We ran PBEsol on PtSi (Pmmn) (on the lattice of NiSi) and found that its calculated bandgap energy is 0.00 eV. Experiment gives unstrained PtSi (B31, Pnma) a band gap of 0 eV (a metal, no gap). When Fe$_2$CaSi$_4$O$_{12}$ (C2) is calculated with PBEsol (remark: not the ground state), the calculated bandgap energy is 0.76 eV. When a sheet of AlN (+0.8% biaxial strain in its plane) is calculated with HSE06, the calculated bandgap energy is 3.94 eV. When As$_2$Sn$_2$O$_7$ (Fd$\bar{3}$m) is calculated with r2SCAN, the calculated bandgap energy is 2.68 eV. When GaInY$_2$Se$_6$ (P$\bar{6}$m2) (P = 4 GPa) is calculated with HSE06, the calculated bandgap energy is 0.51 eV. When Y2Sc5N7 (R-3m) (-2.25% biaxial strain in the (0001) plane) is calculated with PBEsol, the calculated bandgap energy is 0.00 eV. We ran HSE06 on SnTiSe$_4$ (P3m1) (ordered, space group P3m1, 0% unlike pairs) and found that its calculated bandgap energy is 0.72 eV. We ran HSEsol on Hg2Zn3SeTe4 (Imm2) and found that its calculated bandgap energy is 0.93 eV.